Simulation summary

1. monoclinic HfO2 (space group P21/c), F on O's site next to interstitial N: hybrid DFT (HSE06) (remark: F_O–N_i can rearrange into a lower defect; shallow levels aren't counted) highest charge state in which the defect is stable 4 e